Simulation summary

harmonic transition-state theory on rev-vdW-DF2 gives the reaction HCOOH* → HCOO* + H* on Mo(110) precovered with 2.3 (EtCp) per nm² (1.75 nm² cell) (remark: this method missed its lab check on clean surfaces' barriers) a log₁₀ of the forward rate constant kf (s⁻¹) at 200 °C of 10.3, a log₁₀ of the forward rate constant kf (s⁻¹) at 300 °C of 10.8, a log₁₀ of the forward rate constant kf (s⁻¹) at 400 °C of 11.1 and a lg(k_rev/s⁻¹) at 300 °C, site-normalised, unit coverages of -1.3.